The (211) surface of tetragonal Fe2B (space group I4/mcm) was studied in RPBE, where its adsorption energy of H by RPBE equals -0.581 eV.
A (101) slab of Ni4CuZn3 (space group I4/mmm, No. 139) (slab: large) was studied in RPBE, where its adsorption energy of H by RPBE equals -0.579 eV, its adsorption energy of CO by RPBE equals -1.60 eV and its adsorption energy of H less that of CO by RPBE equals 1.03 eV.
Within RPBE, a (110) slab of Sc3Ru4Al (space group Im-3m, No. 229) (slab: large) is found to have an adsorption energy of H by RPBE of -0.948 eV, an adsorption energy of CO by RPBE of -2.31 eV and an adsorption energy of H less that of CO by RPBE of 1.36 eV.
The (10-10) surface of BaPt (space group P63/mmc) was studied in RPBE, where its adsorption energy of H by RPBE equals -0.31 eV.
A (0001) slab of Pd3Te4 (space group P-3m1, No. 164) was studied in RPBE, where its adsorption energy of H by RPBE equals 0.51 eV, its adsorption energy of CO by RPBE equals -0.009 eV and its adsorption energy of H less that of CO by RPBE equals 0.52 eV.
The (001) surface of LiY4Zn3 (space group I4/mmm) was studied in RPBE, where its adsorption energy of H by RPBE equals -0.63 eV, its adsorption energy of S by RPBE equals -3.83 eV and its adsorption energy of H less that of S by RPBE equals 3.20 eV.
Within RPBE, a (100) slab of SrLa4Pt4 (space group Pnma, No. 62) (slab: large) is found to have an adsorption energy of H by RPBE of -0.65 eV, an adsorption energy of CO by RPBE of -1.681 eV and an adsorption energy of H less that of CO by RPBE of 1.03 eV.
The (001) surface of Rb2MnO4 (space group Pnma) was studied in RPBE (remark: relaxed again to a c axis 6% longer than its try's), where its adsorption energy of H by RPBE equals -0.55 eV.
A (11-23) slab of Hf3N (space group R-3c, No. 167) was studied in RPBE, where its adsorption energy of H by RPBE equals -1.189 eV.
Within RPBE, a (001) slab of Sc9O5Te5 (space group P4/n, No. 85) is found to have an adsorption energy of H by RPBE of -0.55 eV.
Within RPBE, the (20-1) surface of Co3Sn4 (space group C2/m) is found to have an adsorption energy of H by RPBE of -0.28 eV, an adsorption energy of OH by RPBE of -0.12 eV and an adsorption energy of H less that of OH by RPBE of -0.17 eV.
A (010) slab of Ho6CoTe2 (space group Amm2, No. 38) was studied in RPBE, where its adsorption energy of H by RPBE equals -0.85 eV.
The (10-10) surface of InHf3N2 (space group P63/mmc) was studied in RPBE, where its adsorption energy of H by RPBE equals -0.63 eV.
Within RPBE, a (101) slab of Ca3PdCu (space group P21/m, No. 11) is found to have an adsorption energy of H by RPBE of -0.54 eV.
A (001) slab of TbNbRu2 (space group P4/mmm, No. 123) was studied in RPBE, where its adsorption energy of H by RPBE equals -0.73 eV.
Within RPBE, a (001) slab of Ca4MnO5 (space group I4/m, No. 87) is found to have an adsorption energy of H by RPBE of 0.56 eV.